α-cristobalite SiO<sub>2</sub>(101) surface with 4.9 single silanol groups per nm², surface O atom (bonded to Si, and to Cu of the adsorbate; 0.3 Å below the adsorbate-free surface's top heavy atom) beside the adsorbed product of the step O-Cu(hfac)* + N2H4 → O-Cu(NHNH2)* + Hhfac (earlier: Cu(hfac)2 binds at O-H and loses hfac as Hhfac), coverage 0.61 per nm² by r2SCAN+rVV10 (remark: the product may have lower forms) => d(O–Si) 1.61 Å, r(O_surf–Cu_ads) 1.82 Å